Calculated properties

crystal & symmetry & system & functional & lowest optical phonon at the zone centre (negative if imaginary) [cm⁻¹] \\
\hline
In3AlP2As2 & Amm2, No. 38 & uniaxially strained by +1.5% along [001] & hybrid DFT (HSE06) & 48.74 \\
MgMnC2O6 & R-3, No. 148 & -1.5% isotropic strain within the (10-10) plane & DFT (PBEsol) & 168.9 \\
CaCu & Cmcm & - & DFT (LDA) & 122.6 \\
yttrium indium scandium nitride YIn2ScN4 & Pm, No. 6 & - & DFT (PBEsol) & 84.79 \\